Calculated properties

* α-cristobalite SiO2(101) with 4.9 single silanols per nm², etch step (*O)3SiF + H2O(g) → (*O)2SiF(OH) + *OH (H2O breaking the Si-O back bond; biaxially strained by +2%), 1.70 nm² cell: rev-vdW-DF2//r2SCAN+rVV10 (remark: not checked against measurements) adsorption energy before reaction (negative if bound) -0.66 eV, reaction energy (from the separated reactants to the product) 0.35 eV, reaction energy (from the separated reactants to the product, at the best site found) -0.10 eV
* chlorine-treated α-Al$_2$O$_3$(0001) carrying 5.1 terminal Cl/nm² and 5.1 bridging OH/nm², reaction O-H* + AlMe2(OiPr) → O-AlMe(OiPr)* + CH4 (first ligand exchange), periodic surface cell, 1.37 nm²: rev-vdW-DF2//r2SCAN+rVV10 (remark: not checked against measurements) adsorption energy before reaction (negative if bound) -1.14 eV, reaction energy (from the separated reactants to the separated products) -2.06 eV, reaction energy (from the separated reactants to the separated products, at the best site found) -2.52 eV, reaction energy (from the separated reactants to the adsorbed products, before desorption) -2.15 eV, desorption energy of the gaseous product 0.09 eV
* clean (001) surface of GaAs in the c(4×4)α reconstruction, reaction PH2C(CH3)3(g) → PHC(CH3)3* + H* (dissociative adsorption; PHC(CH3)3 goes to the Ga atom and H to the As atom) at the two atoms of one dimer (bare Ga and bare As), at the center dimer of a dimer block, 1.28 nm² supercell: rev-vdW-DF2//r2SCAN+rVV10 (remark: not checked against measurements) adsorption energy before reaction (negative if bound) -1.11 eV, reaction energy (from the separated reactants to the product) -0.49 eV
* fluorinated bixbyite In2O3(111), with 3.4 F per nm², ligand transfer F* + HCl → Cl* + HF, which hands Cl to a top In atom (originally bonded to 3 O and 3 F), 1.78 nm² cell: RPBE//r2SCAN+rVV10 (remark: not checked against measurements; the reagent may bind far more strongly at the surface's O) adsorption energy before reaction (negative if bound) 0.10 eV